Computed values

## trigonal B2In2PSb3 (P3m1)
r2SCAN+rVV10 results
remark: doubtful: it includes the strain energy of another functional's geometry
formation energy: 0.24 eV/atom